Computed values

Crystal & System & Theory & WBI_min(Cr–Cl) & Largest Cr–Cl Wiberg bond order & WBI(Cr–O$_{oxo}$) & WBI(Cr–OH) \\
\hline
monoanion [CrO$_{2}$Cl$_{2}$(OH)]⁻ in water solution & singlet, trigonal-bipyramidal structure & ωB97M-V/SMD//B3LYP-D4 with no outer waters & 0.49 & 0.56 & 1.85 & 0.68 \\